compound; symmetry; system; method; result
AgAlTiS4; C2, #5; -; PET-OMAD-S (machine-learned potential); mean atomic volume 22 A^3/atom
Ag3InP2O8; C2/m; +1.5% biaxial strain in the (001) plane; AK13; hole effective mass (harmonic mean over directions) 2.707 m₀